First-principles data

At the rMS-RPBEl level, BaSrGa4 [P6/mmm] (remark: doubtful: it includes the strain energy of another functional's geometry) shows a ΔH_f of -0.5 eV per atom.